Simulation summary

Calculations on Cu substituting for Al at the Σ5 (310)[001] symmetric tilt grain boundary in L12 Al3Sc (0.95 solute atoms per nm²) with RPBE (remark: not checked against measurements) yield a segregation energy at the most favorable site relative to the corresponding bulk Al3Sc site, negative if segregating of -0.56 eV.